Within PBEsol on r2SCAN geometries, interstitial O (1.7 Å into the monoclinic HfO2(010) from the electrode's outer plane; nearest its centre are O at 0.0 Å, Ti at 1.9 Å and Hf at 2.0 Å) in a stack of monoclinic HfO2(010) slab contacted on both sides by TiN(001), with a surplus of 3.7 O atoms nm⁻² (remark: atoms' shifts narrowly missed their lab check; one small model of the interface; includes a wider rearrangement of the stack) is found to have an initial-state Ti 2p BE with the defect minus that without it, for one atom 1.9 Å from the defect center of 0.39 eV, an initial-state Hf 4f BE with the defect minus that without it, for one atom 2.0 Å from the defect center of -0.44 eV, an initial-state Ti 2p BE with the defect minus that without it, for one atom 2.0 Å from the defect center of 0.35 eV, a change in O 1s binding energy on introducing the defect (initial-state model, single atom, lower in value of 2 kinds of site 2.4 Å from the defect centre) of -0.29 eV, a defect-induced O 1s core-level binding energy shift (initial-state approximation, single atom at 2.4 Å from the defect centre, higher-valued of 2 groups there) of -0.11 eV and a mean defect-induced chemical shift of the nitrogen 1s binding energy (initial state, 2 atoms at 2.5 Å from the defect centre) of -0.22 eV.